{"formula": "CaHfS3", "sg": "Pnma", "xc": "the RPA on formation and cohesion (on r2SCAN's orbitals)", "cohesive energy by the RPA [eV per atom]": 5.22, "formation energy by the RPA [eV per atom]": -2.00}